Formula  Space group  Theory  m$_{e}$* [m_0]
RhSi$_{3}$As$_{2}$  P1  r2SCAN meta-GGA  0.29
Mn$_{3}$Sb(PO$_{4}$)$_{4}$  Pm  r2SCAN+U  1.30
LiTb2FeO6  R-3  r2SCAN+U  3.50
C$_{26}$H$_{20}$N$_{2}$O$_{8}$  P$\bar{1}$  r2SCAN+rVV10  2.90
CsLiTcI6  P312  r2SCAN+rVV10  5.20
Hg(NH$_{2}$)Cl  Pmma  r2SCAN+rVV10  0.56
Ra$_{2}$NiPuO$_{6}$  Fm$\bar{3}$m  r2SCAN+U  11.00
Cs$_{2}$Sc$_{2}$HfSe$_{6}$  C2/m  r2SCAN+rVV10  0.70
Tl$_{3}$MnBr$_{6}$  P$\bar{1}$  r2SCAN+U+rVV10  1.30
Nb$_{9}$O$_{21}$(PO$_{4}$)  C2  r2SCAN meta-GGA  1.50
Cs$_{2}$LiLa(BO$_{3}$)$_{2}$  Pbcm  r2SCAN meta-GGA  1.30
InCrF5  Immm  r2SCAN+U  0.85
KNbTeO$_{6}$  Ima2  r2SCAN meta-GGA  1.20
Al(NO3)3·6H2O  C2/c  r2SCAN+rVV10  11.00
Cs$_{3}$Ca$_{2}$CdF$_{9}$  P$\bar{3}$m1  r2SCAN meta-GGA  0.68
Li$_{4}$V$_{5}$O$_{10}$  P1  r2SCAN+U  13.00